TiTa2WCo8 (P3m1, #156) by MACE-MPA-0 (machine-learned potential) -> bulk modulus K 212 GPa
ordered Hf0.25Zr0.75N (P-3m1, #164), P = 12 GPa by PBEsol -> cell length a 3.109 Å, cell parameter along the c axis 21.43 Å, density 9.405 g/cc, mean NN distance 2.235 Å, smallest first-neighbour distance of hafnium 2.223 Å, longest Hf–X distance (X = first-shell neighbor) 2.224 Å
ZrSe (P63/mmc) by PBEsol -> density of electronic states g(E) within roughly 0.2 eV on either side of the Fermi level 0.375 states/eV per atom
TiO2-II (Pbcn, #60), +1.6% uniaxial deformation along [001], cell otherwise fixed by PBE (remark: without LO-TO splitting) -> maximum zone-center phonon frequency (no LO-TO splitting) 771 cm-1 [measured: unstrained TiO2 (rutile, P42/mnm): highest zone-centre phonon 826 cm⁻¹ (Raman-active B2g mode)]
Ti2Nb2VN5 (I4mm, #107), (100) biaxial strain, ε = +2% by LDA -> density of electronic states g(E) within roughly 0.2 eV on either side of the Fermi level 0.523 states/eV per atom
Pb3Hf2TiO9 (P4/mmm) by r2SCAN -> calculated energy band gap 2.08 eV
TaMo2S5Se, nanosheet by PBE -> cell length a 3.276 Å, b lattice parameter 17.00 Å, mean NN distance 2.437 Å, thickness d from the bottommost to the topmost atom 3.296 Å
Cd5ZnTe6 (C2/m) by PBE -> cell volume per atom 29.1 A^3/atom
PtNiAlAs (Pmn2_1, #31), (001) biaxial strain, ε = +0.75% by PBE -> cell length a 3.731 Å, b lattice parameter 5.596 Å, cell parameter along the c axis 5.853 Å, density 9.668 g/cc, mean NN distance 2.459 Å, smallest first-neighbour distance of arsenic 2.427 Å
GaAlAs2 (P-4m2), -4.5% biaxial strain in the (001) plane, other dimensions held by HSE06@PBE -> calculated energy band gap 1.72 eV
VTaO4 (P-4m2) by r2SCAN0 (remark: doubtful: the step to a band edge, which was taken from another method's bands, may not hold here) -> calculated energy band gap 3.92 eV
Cr2Mn5SbO12 (C2/m, #12) by PBE+U -> cell length a 10.67 Å, b lattice parameter 7.452 Å, cell parameter along the c axis 7.380 Å, lattice parameter β (conventional cell) 133.2 deg